{"formula": "Ir", "sg": "Fm-3m", "case": "rhenium atoms randomly occupying iridium lattice sites, 2.9 per 100 lattice sites", "xc": "DFT-PBEsol", "shortest distance from Re to the nearest Re [Å]": 2.71, "shortest distance from Re to the nearest Ir [Å]": 2.67, "shortest distance from Ir to the nearest Ir [Å]": 2.67}